[GGA-PBE] AlPdMg in Pnma, No. 62, wavelength: 633, thickness: 10: lowest principal plasma energy = 5.12 eV, reflectance R at λ = 633 nm = 76 %, −ε′/ε″ (633 nm) = 1.21, perceptual lightness L* = 87, CIELAB red–green component = 2, b* = 17
[r²SCAN] Al4Pt2Li in R-3m, No. 166: lowest principal plasma energy = 7.35 eV, α_sol (flat surface) = 22 %, −ε′/ε″ (800 nm) = 4.50, reflectance R at λ = 800 nm = 92 %, T_vis (daylight, 10 nm thick film) = 68 %, 800 nm reflectivity contrast between light polarizations = 1 points
[GGA-PBE] AlY2Si2 in Immm, No. 71, wavelength: 300, thickness: 10: lowest principal plasma energy = 2.98 eV, reflectance R at λ = 300 nm = 54 %, −ε′/ε″ (300 nm) = 0.28, perceptual lightness L* = 77, CIELAB red–green component = 1, b* = 2
[r2SCAN+rVV10] Ti2Si2N5 in P-3m1, No. 164: lowest principal plasma energy = 0.19 eV, α_sol (flat surface) = 67 %, −ε′/ε″ (633 nm) = 0.00, reflectance R at λ = 633 nm = 34 %
[r²SCAN] PtYSr in Pnma, No. 62: lowest principal plasma energy = 1.80 eV, α_sol (flat surface) = 48 %, −ε′/ε″ (633 nm) = 0.40, reflectance R at λ = 633 nm = 57 %, T_vis (daylight, 10 nm thick film) = 44 %, 633 nm reflectivity contrast between light polarizations = 7 points
[GGA-PBEsol] AlLiGe in P4/nmm, No. 129, wavelength: 250, thickness: 10: lowest principal plasma energy = 1.24 eV, second-highest principal plasma energy divided by the highest = 1, reflectance R at λ = 250 nm = 76 %, −ε′/ε″ (250 nm) = 1.70, perceptual lightness L* = 78, CIELAB red–green component = -1
[GGA-PBEsol] CoVB in Pnma, No. 62, wavelength: 450, thickness: 10: lowest principal plasma energy = 2.86 eV, reflectance R at λ = 450 nm = 61 %, −ε′/ε″ (450 nm) = 0.24, perceptual lightness L* = 82, CIELAB red–green component = 2, b* = 0.00
[r²SCAN] Cu3S8 in R-3, No. 148: lowest principal plasma energy = 4.10 eV, α_sol (flat surface) = 50 %, T_vis (daylight, 200 nm thick film) = 5 %, reflectance R at λ = 633 nm = 36 %, −ε′/ε″ (633 nm) = 0.49, 633 nm reflectivity contrast between light polarizations = 5 points
[GGA-PBEsol] ReAg3P2 in P-6m2, wavelength: 633, thickness: 10: lowest principal plasma energy = 3.75 eV, reflectance R at λ = 633 nm = 47 %, −ε′/ε″ (633 nm) = 0.00, perceptual lightness L* = 74, CIELAB red–green component = -4, b* = 8
[r²SCAN] KSrBiBr2 in P4/nmm: lowest principal plasma energy = 0.01 eV, α_sol (flat surface) = 47 %, −ε′/ε″ (1064 nm) = 6.63, reflectance R at λ = 1064 nm = 69 %, 1064 nm reflectivity contrast between light polarizations = 77 points
[r²SCAN] half-Heusler magnesium silver antimonide: lowest principal plasma energy = 2.48 eV, α_sol (flat surface) = 57 %, −ε′/ε″ (300 nm) = 0.62, reflectance R at λ = 300 nm = 61 %, T_vis (daylight, 10 nm thick film) = 27 %
[GGA-PBEsol] Cd4Pd2MgCa3 in P4/mbm, No. 127, wavelength: 633, thickness: 10: lowest principal plasma energy = 3.50 eV, second-highest principal plasma energy divided by the highest = 0.81, reflectance R at λ = 633 nm = 68 %, −ε′/ε″ (633 nm) = 0.96, perceptual lightness L* = 86, CIELAB red–green component = -5
[r2SCAN+rVV10] YHCl in P4/nmm, No. 129: lowest principal plasma energy = 0.30 eV, α_sol (flat surface) = 67 %, −ε′/ε″ (633 nm) = 0.00, reflectance R at λ = 633 nm = 39 %
[r²SCAN] SnAgSb3Te3 in R3m, No. 160, wavelength: 633, thickness: 10: lowest principal plasma energy = 2.35 eV, second-highest principal plasma energy divided by the highest = 0.95, reflectance R at λ = 633 nm = 81 %, −ε′/ε″ (633 nm) = 0.98, perceptual lightness L* = 92, CIELAB red–green component = 0.00
[GGA-PBEsol] Au2Cd in Immm, wavelength: 633, thickness: 10: lowest principal plasma energy = 8.62 eV, second-highest principal plasma energy divided by the highest = 0.98, reflectance R at λ = 633 nm = 79 %, −ε′/ε″ (633 nm) = 1.92, perceptual lightness L* = 87, CIELAB red–green component = 1
[GGA-PBEsol] IrSrGe3 in I4mm, No. 107, wavelength: 532, thickness: 10: lowest principal plasma energy = 3.74 eV, second-highest principal plasma energy divided by the highest = 0.81, reflectance R at λ = 532 nm = 49 %, −ε′/ε″ (532 nm) = 0.00, perceptual lightness L* = 76, CIELAB red–green component = 5